CdHg5S6 (space group Pm), -1.5% biaxial strain in the (001) plane by r2SCAN (remark: doubtful: it includes the strain energy of another functional's geometry) → energy relative to the unstrained cell -1.510 meV/atom
MgCdZnO3 (space group P3m1) by LDA (remark: doubtful) → hole mass (harmonic mean over directions) 1.126 m_e